{"formula": "C2BiO3", "sg": "No. 12", "case": "-1.6% (100) biaxial strain", "xc": "HSE06+D3", "maximum distance from Bi to its first-shell neighbors [Å]": 2.367, "εzz (z normal to the (100) plane) [%]": 1.396}
{"formula": "bismuthinite (bismuth sulphide)", "sg": "No. 62", "case": "[001] axis strained uniaxially by -1.6%", "xc": "r²SCAN+D3(BJ)", "maximum distance from Bi to its first-shell neighbors [Å]": 3.413, "mean transverse strain ε_trans [%]": 0.435}
{"formula": "BiYNa2O4", "sg": "No. 10", "case": "P = 5 GPa", "xc": "DFT (r2SCAN)", "maximum distance from Bi to its first-shell neighbors [Å]": 2.373, "volumetric change [%]": -5.435}
{"formula": "Bi4SOSe2Cl4", "sg": "No. 8", "case": "[001] axis strained uniaxially by +1.5%", "xc": "r²SCAN+D3(BJ)", "maximum distance from Bi to its first-shell neighbors [Å]": 3.139, "mean transverse strain ε_trans [%]": -0.415}
{"formula": "B5P2AsBi2", "sg": "No. 5", "case": "P = 20 GPa", "xc": "DFT (r2SCAN)", "maximum distance from Bi to its first-shell neighbors [Å]": 2.261, "volumetric change [%]": -11.76}
{"formula": "monoclinic TaBiBa2O6", "case": "+3% (100) biaxial strain", "xc": "DFT (r2SCAN)", "maximum distance from Bi to its first-shell neighbors [Å]": 2.435, "εzz (z normal to the (100) plane) [%]": -1.784}